amorphous InGaZnO₄ generated with a cooling rate of 3 K/ps, Zn atom (with a share of the trapped electrons; neighbours O at 1.97, 2.04 and 2.12 Å; nearest metal Ga at 2.55 Å; 1.8 Å from the defect) at an O vacancy (charge 0; the missing O was bonded to 2 Ga and 2 Zn; nearest metals Ga at 1.5 Å, Zn at 1.8 Å, Zn at 1.9 Å, Ga at 2.4 Å and Zn at 3.5 Å) by DFT-r2SCAN (remark: such values missed their lab check; a learned potential made the glass) => ⁶⁷Zn quadrupolar coupling constant C_Q 20.9 MHz, η_Q 0.66